DFT results

When a neutral palladium-on-germanium antisite defect (Pd_Ge) in BaGePd2 (space group P63/mmc) (32-atom cell, from the pure elements) is calculated with r²SCAN+SOC (remark: doubtful: it includes the strain energy of another functional's geometry), the defect formation enthalpy ΔH_f is 0.8 eV.